According to OFR2, Rh3Co in Pm-3m has an electronic DOS in a window of about ±0.2 eV centered on the Fermi energy of 1.344 states/eV per atom, a Fermi velocity averaged over the Fermi surface of 3.730 10⁵ m/s, a near-E_F spin polarization of -10.59 % and a largest on-site spin moment of 1.925 μB.

At the LDA level, Ru2ZnAl3 in Cmmm (on the lattice of Ru2AuAl3) shows an electronic DOS in a window of about ±0.2 eV centered on the Fermi energy of 0.371 states/eV per atom.

According to HSE06, V5Au in Cmmm has an electronic DOS in a window of about ±0.2 eV centered on the Fermi energy of 0.562 states/eV per atom.

According to LDA, NiCuSn4 in P4/mmm has an electronic DOS in a window of about ±0.2 eV centered on the Fermi energy of 0.349 states/eV per atom.